| formula | space group | case | functional | result |
|---|---|---|---|---|
| Ni₇Si | No. 225 | (111) surface plane | DFT (r2SCAN) | surface energy per unit area 2.0 J/m2 |
| B₂SO₆ | No. 155 | - | r²SCAN+rVV10 | E_f -1.9 eV/atom |
| double half-Heusler Ti₂FeNiSb₂ | - | - | DFT (r2SCAN) | E_f -0.6 eV/atom |
| Cs₆Rb₃Al₃H₄F₁₄ | No. 71 | - | an optimally tuned hybrid (PBE-based, with a spin-orbit correction) | calculated difference between the minimum direct gap and the fundamental gap with the optimally tuned hybrid functional 0.01 eV |